Computed values

[r²SCAN] rhombohedral Fe2Ni2Tl [R-3m]: formation energy from the elements = 0.23 eV per atom
[HSE] CuGaSe2 [P3m1] (remark: doubtful: it includes the strain energy of another functional's geometry): formation energy from the elements = -0.53 eV per atom [measured: CuGaSe2 (I-42d): formation enthalpy -316.6 kJ/mol]
[r2SCAN+rVV10] monoclinic InSbS [P21/m] (remark: doubtful: it includes the strain energy of another functional's geometry): formation energy from the elements = -0.51 eV per atom
[r2SCAN-L] tetragonal Co3GeAl2 [P4/mmm]: formation energy from the elements = -0.41 eV per atom